## Nb5W2 (space group R-3m)
BEEF-vdW results
calculated bandgap: 0.00 eV

## PdPtGe (space group P4/nmm)
r2SCAN meta-GGA results
atomic volume: 15.9 Å³/atom

## AuPd2 (space group Immm)
rSCAN results
DOS within ~0.2 eV of EF: 1.376 states/eV per atom
Fermi-surface average of vF: 2.794 10⁵ m/s

## ZnGeP2 (space group P-4m2), (001) in-plane biaxial strain of +1%
r2SCAN meta-GGA results
lattice strain perpendicular to the (001) planes: -0.895 %

## SnGe (space group P3m1), 4.5 GPa
DFT (PBEsol) results
calculated bandgap: 0.00 eV

## CaSr2Te3 (space group P-3m1)
HSE06 hybrid DFT results
calculated bandgap: 2.40 eV

## Ag4PtPdY6 (space group I4/mmm)
BEEF-vdW results
atomic volume: 23.6 Å³/atom

## BaMg4Ge2Si (space group P4/mmm)
DFT (PBEsol) results
remark: doubtful
phonon-limited basal-plane resistivity at 300 K: 62.69 μΩ·cm
c-axis ρe-ph at 300 K: 83.10 μΩ·cm
λe-ph: 0.294
mean free path le of conduction electrons at 300 K: 12.00 nm

## RbCdInBr6 (space group P312)
r2SCAN meta-GGA results
low-frequency dielectric constant: 6.8

## Li2CsAs (space group R-3m)
PET-MAD-S 1.6 (machine-learned potential) results
enthalpy of formation: -0.72 eV atom⁻¹

## Cl (space group P2_1/c)
HSE06+D3 results
remark: doubtful: it relaxed to a cell whose proportions differ from the given one's by over 8%
calculated bandgap: 4.37 eV

## PdNiPt8 (space group P4/m), (001) in-plane biaxial strain of -0.8%
DFT (PBEsol) results
total magnetic moment per atom: 0.14 μB/atom

## LaGdON (space group P2/m)
DFT (PBEsol) results
calculated bandgap: 0.00 eV

## Sc2As2STe5 (space group R3m)
rVV10 results
atomic volume: 28.3 Å³/atom

## Ru3AuAl4 (space group Pmmm)
DFT (PBEsol) results
calculated bandgap: 0.00 eV

## Zr2Rh2AsP (space group P-4m2)
DFT (PBEsol) results
θD^el: 365.6 K